{"compound": "diamond cubic Si", "space_group": "Fd-3m", "system": "Sb on Si's site next to a vacancy of Si, charge 0, spin 1/2, about Cs symmetry, nucleus: Si with 3 Si at 2.36 to 2.50 Å, 3.67 Å from the atom with the most spin, mean of 2 alike", "method": "hybrid DFT (HSE06)", "remark": "the ground state is unsure", "site spin magnetisation (Voronoi-cell integration) [electrons]": 0.020, "s-projected spin magnetization within the atom's PAW sphere [electrons]": 0.001, "p-projected spin magnetization within the atom's PAW sphere [electrons]": 0.002, "integrated d spin density inside the atomic PAW sphere [electrons]": 0.002}